First-principles data

Task: estimate the PET-OMAD-S (machine-learned potential) result for I substituting for Te in HfTiSe3Te (space group P3m1) (1 in 4) (remark: doubtful: it includes the strain energy of another functional's geometry).
Answer: energy of substitution -0.32 eV

Task: estimate the r²SCAN+SOC result for an atomically thin sheet of NbMo4SSe9 (remark: doubtful).
Answer: electron work function 5.58 eV